Q: What does DFT (r2SCAN) give for Sn2Mg2La (I4/mmm)?
A: The DOS at the Fermi level is 0.47 per eV per atom.